DFT results

compound	symmetry	method	real part of the dielectric function at 633 nm	Im(ε) at 633 nm
tetragonal ScRh$_{2}$Si	I4/mmm, No. 139	DFT (r2SCAN)	8.8	14